Ti4HfCN4 [R3m] was studied in DFT-PBE, where its atomic volume equals 10.2 Å³ per atom.

Within DFT-PBE, CoNiGeSi [P21] (under biaxial strain of +3% in the (010) plane, other dimensions fixed) is found to have a computed E_g of 0.00 eV.